Computed values

1. Ga6 Mg1 Ti1 (space group P4/mmm, no. 123): MACE-MPA-0 (machine-learned potential) elastic stiffness c44 17.58 GPa, VRH Poisson's ratio 0.375, longitudinal wave speed c_L in a polycrystal 4.062 km/s, aggregate shear-wave velocity V_S 1.819 km/s, Debye temperature from elastic constants 237.7 K
2. ordered Cd0.4Mg0.6S0.4Te0.6 (space group R3m, no. 160): PET-MAD-S 1.6 (machine-learned potential) lowest optical-branch frequency at the BZ center (negative for an imaginary mode) 24.51 1/cm
3. Mo1 Nb2 Ta1 W2 (space group Amm2, no. 38): DFT-PBEsol average DOS within approximately ±0.2 eV of the Fermi level 0.622 states/eV per atom, polycrystalline shear modulus in the Voigt-Reuss-Hill approximation 90.91 GPa, Young's modulus E in the Hill approximation 243.0 GPa, Drude ħω_p (rms average over x, y and z) 7.302 eV, ⟨ρλ⟩ (orientational average) 7.394 10⁻¹⁶ Ω m², VRH Poisson's ratio 0.336
4. As4 Ga7 Sb3 (space group R3m, no. 160), at 4 GPa: hybrid DFT (HSE06) theoretical minimum vertical band gap 0.423 eV